Simulation summary

HfGaSi (Cmcm)
functional: r2SCAN
average interband dielectric loss factor ε″ over the 800–2500 nm band: 25

Nb5SiB2 T2 phase
functional: r2SCAN
average interband dielectric loss factor ε″ over the 800–2500 nm band: 39

Ti6GaC4 (Cmcm, No. 63)
functional: r2SCAN
average interband dielectric loss factor ε″ over the 800–2500 nm band: 24

HfPt6Sn (P4/mmm)
functional: r2SCAN
average interband dielectric loss factor ε″ over the 800–2500 nm band: 24

Pt2FeGa (P4/mmm, No. 123)
functional: r2SCAN
average interband dielectric loss factor ε″ over the 800–2500 nm band: 36

YPd2Au6 (C2/m, No. 12)
functional: r2SCAN
average interband dielectric loss factor ε″ over the 800–2500 nm band: 35

RhPtGa2 (P4/mmm, No. 123)
functional: r2SCAN
average interband dielectric loss factor ε″ over the 800–2500 nm band: 17

Au4HgP10 (R3m)
functional: r2SCAN
average interband dielectric loss factor ε″ over the 800–2500 nm band: 8.2

SrRuP (P4/nmm, No. 129)
functional: r2SCAN+rVV10
average interband dielectric loss factor ε″ over the 800–2500 nm band: 18

Ba2CuSi (Amm2, No. 38)
functional: r2SCAN
average interband dielectric loss factor ε″ over the 800–2500 nm band: 10

Pd2Pt8Zn (C2/m, No. 12)
functional: r2SCAN
average interband dielectric loss factor ε″ over the 800–2500 nm band: 88

Sr3Rh2P (R-3c)
functional: r2SCAN
average interband dielectric loss factor ε″ over the 800–2500 nm band: 5.7

ZrNb2Ru3 (Cmmm, No. 65)
functional: r2SCAN
average interband dielectric loss factor ε″ over the 800–2500 nm band: 37

NiCu3Au2 (Cmmm, No. 65)
functional: r2SCAN
average interband dielectric loss factor ε″ over the 800–2500 nm band: 38

V5Cr4Mn (P4/mmm, No. 123)
functional: r2SCAN
average interband dielectric loss factor ε″ over the 800–2500 nm band: 18

CaPd15Bi4 (P4/mmm, No. 123)
functional: r2SCAN
average interband dielectric loss factor ε″ over the 800–2500 nm band: 40